LDA predicts that TaWS4 (space group P-3m1, no. 164) (+2.4% equibiaxial strain in (0001)) (remark: doubtful) has an electronic density of states near the Fermi level (within about 0.4 eV) of 0.329 states/eV per atom.